DFT results

* monoclinic HfO$_{2}$, Ti interstitial, net spin 0 μB at charge 0 and 1 μB at charge -1: DD-r²SCAN + one-dimensional multiphonon theory with HSE06 coupling (remark: the spin is unsure; a lower electronic state was found; from an extrapolated curve; such values missed their lab check badly, and real capture can be far faster) electron capture cross-section σ$_{n}$ at 300 K via direct multiphonon emission, defect charge q = 0 before capture 2.2e-14 cm²
* WO$_{2}$Cl$_{2}$···SiH$_{3}$ pre-reaction complex for gas-phase abstraction leading to WO$_{2}$Cl + SiH$_{3}$Cl, doublet: ωB97M-V//ωB97X-D3(BJ) (remark: not checked against measurements; strong spin-orbit coupling is left out) H$_{rel}$ (298 K, separated reactants as zero) -26.1 kJ mol⁻¹